compound	space group	system	functional	remark	result
Ba2ZnBi2	C2/c	Sn substituting for Bi, 1 in 12	DFT-HSE06	doubtful: it includes the strain energy of another functional's geometry	substitution energy 1.23 eV
Ga₂Gd	P6/mmm	(112̄0) surface, 4.2 Å thick film	DFT-PBEsol	-	nearest-neighbor distance averaged over all atoms 2.710 angstrom; height difference between the highest and lowest nuclei in the film 2.299 angstrom; minimum distance between any two atoms 2.526 angstrom
GaMgNiRu	F4̄3m	(110) surface, 10.5 Å thick film	DFT-HSE06	doubtful: it includes the strain energy of another functional's geometry	surface formation energy 1.79 J m⁻²
CGe₂Si	Pm	neutral Si vacancy defect (Vac_Si) (next to 2 Ge and 2 Si), 24 atoms per supercell, pure elements as reference	DFT-HSE06	doubtful: it includes the strain energy of another functional's geometry	formation enthalpy 1.51 eV